* vanadium ditelluride (VTe<sub>2</sub>) (space group P-3m1), shear strain of +1.2% between the [1-100] and [0001] directions: rVV10 (remark: without LO-TO splitting) highest-frequency Γ mode without LO–TO splitting 248 1/cm
* Ag<sub>5</sub>W (space group R32): HISS (remark: without LO-TO splitting) highest-frequency Γ mode without LO–TO splitting 172 1/cm